Simulation summary

Formula & Space group & Case & Theory & Theoretical minimum direct energy gap [eV] & lab value \\
\hline
strontium bismuth tantalum oxide (Sr2BiTaO6) & #25 & - & rev-vdW-DF2 & 2.247 & - \\
rhombohedral molybdenum disulfide & - & (0001) biaxial strain, ε_∥ = +1.5%, ε_⊥ = 0 & GW (G0W0@PBE) & 2.118 & - \\
ZrO2 & P42/nmc & +1% biaxial strain in the (110) plane & GW (G0W0@PBE) & 5.563 & ZrO2 (tetragonal, P42/nmc): smallest direct gap 5.87 eV (film, nanostructure, 5 nm layers in Al2O3 nanolaminate, Al2O3 absorption subtracted, optical transmission and reflection) \\
magnesium cadmium zinc sulfide (Mg6CdZnS8) & #65 & - & HSE06@PBE & 1.996 & - \\